{"formula": "Hf3Pd2In3 (10-10)", "sg": "#189", "xc": "PET-MAD, on structures that it relaxed and DFT didn't", "remark": "on (10−10), next to Hf and In", "machine-learned force field (MLFF) energy of side-by-side CO dissociation products at MLFF-optimized geometries [eV]": -2.41}
{"formula": "Ni3Pt2 (01-1)", "sg": "#2", "xc": "PET-MAD, on structures that it relaxed and DFT didn't", "remark": "on (01−1), C next to Ni, O to Ni and Pt", "machine-learned force field (MLFF) energy of side-by-side CO dissociation products at MLFF-optimized geometries [eV]": -0.17}